With GFN1-xTB (tight binding), we obtain for ZB InAs (biaxial ε_∥ = -1.2%, (111) plane) a wavenumber of the lowest-lying optical phonon at the Brillouin zone centre (negative if imaginary) of 232.3 cm⁻¹. Calculations on ordered In0.75Ga0.25Se0.75S0.25 in P3m1, no. 156 with MACE-MPA-0+D3(BJ) (machine-learned potential) yield a wavenumber of the lowest-lying optical phonon at the Brillouin zone centre (negative if imaginary) of 21.25 cm⁻¹. With PET-OMAD-S (machine-learned potential), we obtain for PtZnGa2 in P-3m1, no. 164 a wavenumber of the lowest-lying optical phonon at the Brillouin zone centre (negative if imaginary) of 83.95 cm⁻¹. With DFT (PBEsol), we obtain for marcasite-type RuAs2 (under uniaxial strain of +1.5% in the [010] direction) a wavenumber of the lowest-lying optical phonon at the Brillouin zone centre (negative if imaginary) of 128.9 cm⁻¹. Calculations on SrMgSe2 in R-3m (-0.75% biaxial strain in the (0001) plane) with PBEsol+D3 yield a wavenumber of the lowest-lying optical phonon at the Brillouin zone centre (negative if imaginary) of 123.4 cm⁻¹. Calculations on Ge in Ia-3, no. 206 (under 1 GPa) with SevenNet-0 (machine-learned potential) yield a wavenumber of the lowest-lying optical phonon at the Brillouin zone centre (negative if imaginary) of 51.90 cm⁻¹. Calculations on ordered Cd0.5Zn0.5S in P-4m2, no. 115 (constrained to the CdZnSe2 lattice) with CHGNet 0.3.0 (machine-learned potential) yield a wavenumber of the lowest-lying optical phonon at the Brillouin zone centre (negative if imaginary) of 56.42 cm⁻¹. Calculations on rutile GeO2 (strained +2.25% in shear between [110] and [001]) with PET-OMat-S (machine-learned potential) yield a wavenumber of the lowest-lying optical phonon at the Brillouin zone centre (negative if imaginary) of 104.3 cm⁻¹. With r2SCAN meta-GGA, we obtain for Si-II (under uniaxial strain of -1.2% in the [110] direction) a wavenumber of the lowest-lying optical phonon at the Brillouin zone centre (negative if imaginary) of 135.4 cm⁻¹. Calculations on Ta2MoHg in Fm-3m, no. 225 (under 8 GPa) with r2SCAN meta-GGA yield a wavenumber of the lowest-lying optical phonon at the Brillouin zone centre (negative if imaginary) of 129.5 cm⁻¹. With DFT (PBE), we obtain for a sheet of Pb2SSe a wavenumber of the lowest-lying optical phonon at the Brillouin zone centre (negative if imaginary) of 29.15 cm⁻¹. Calculations on ThBi2 in P4/nmm, no. 129 with DFT (PBEsol) yield a wavenumber of the lowest-lying optical phonon at the Brillouin zone centre (negative if imaginary) of 40.31 cm⁻¹. With DFT-LDA, we obtain for AlH3 in R-3c (+2% uniaxial strain along [0001], other dimensions held) a wavenumber of the lowest-lying optical phonon at the Brillouin zone centre (negative if imaginary) of 266.9 cm⁻¹. With SevenNet-0 (machine-learned potential), we obtain for TaSi2 in I4/mmm, no. 139 a wavenumber of the lowest-lying optical phonon at the Brillouin zone centre (negative if imaginary) of 185.9 cm⁻¹. Calculations on ordered Hg0.5Zn0.5Se0.5Te0.5 in P3m1, no. 156 with Stillinger-Weber (force field) yield a wavenumber of the lowest-lying optical phonon at the Brillouin zone centre (negative if imaginary) of 57.66 cm⁻¹. With MACE-MPA-0 (machine-learned potential), we obtain for Fe3Ni3AsP2 in Pm a wavenumber of the lowest-lying optical phonon at the Brillouin zone centre (negative if imaginary) of 81.56 cm⁻¹. With DFT (PBEsol), we obtain for SiC in P3m1, no. 156 (strained +3.38% in shear between [0001] and [1-100]) a wavenumber of the lowest-lying optical phonon at the Brillouin zone centre (negative if imaginary) of 159.3 cm⁻¹, a one-third of the trace of the high-frequency dielectric tensor of 7.177 and a direction-averaged n(0) of 2.679. Measurements on unstrained SiC (moissanite) find a refractive index of 2.65 (single crystal, synthetic gemstone). Measurements on unstrained SiC (α) find an electronic permittivity of 6.7 (from n squared). With PET-OMat-S (machine-learned potential), we obtain for AgCu2Sb in F-43m, no. 216 a wavenumber of the lowest-lying optical phonon at the Brillouin zone centre (negative if imaginary) of 52.64 cm⁻¹. With DFT (PBEsol), we obtain for Cd2PI in R3m, no. 160 (biaxial ε_∥ = -1.5%, (0001) plane) a wavenumber of the lowest-lying optical phonon at the Brillouin zone centre (negative if imaginary) of 33.29 cm⁻¹. With DFT (PBEsol), we obtain for Li7Mg in P-6m2, no. 187 a wavenumber of the lowest-lying optical phonon at the Brillouin zone centre (negative if imaginary) of 97.09 cm⁻¹. Calculations on Ni2PCl in P-4m2 with DFT (PBE) yield a wavenumber of the lowest-lying optical phonon at the Brillouin zone centre (negative if imaginary) of 114.0 cm⁻¹. Calculations on CuGaSTe in R3m, no. 160 (under uniaxial strain of +1% in the [0001] direction) with PET-MAD-S 1.6 (machine-learned potential) yield a wavenumber of the lowest-lying optical phonon at the Brillouin zone centre (negative if imaginary) of 54.91 cm⁻¹. Calculations on MgAgAs-type LuNiSb (biaxial ε_∥ = +3.6%, (111) plane) with r2SCAN meta-GGA yield a wavenumber of the lowest-lying optical phonon at the Brillouin zone centre (negative if imaginary) of 139.5 cm⁻¹. With PET-MAD-S 1.6 (machine-learned potential), we obtain for InGa4AsSb4 in R3m a wavenumber of the lowest-lying optical phonon at the Brillouin zone centre (negative if imaginary) of 30.13 cm⁻¹.